DFT results

GGA-PBE run on LiOsGe2O6 (Fm-3m) finished: formation energy = -0.88 eV/atom
r²SCAN run on CrMn3O8 (C2/m) (remark: doubtful: it includes the strain energy of another functional's geometry) finished: formation energy = -2.06 eV/atom
rSCAN run on Ni3Zn3Sn2 (Pmm2) (remark: doubtful: it includes the strain energy of another functional's geometry) finished: formation energy = 0.00 eV/atom
revTPSS run on CsTlH2 (R-3m) (remark: doubtful: it includes the strain energy of another functional's geometry) finished: formation energy = 0.18 eV/atom